Simulation summary

| formula | symmetry | theory | result | expt. |
|---|---|---|---|---|
| BiOF (bismuth oxyfluoride) | I4mm, #107 | DFT-PBE | ρ_calc 8.25 g cm⁻³; energy relative to competing phases 79 meV/atom; cohesive energy 3.99 eV/atom | BiOF (E0_1 type, P4/nmm): density 9.1 g/cm³ |
| SO2 (sulphur dioxide) | Aea2, #41 | r2SCAN+D4 | ρ_calc 2.03 g cm⁻³ | SO2 (phase not stated): density 1.9 g/cm³ |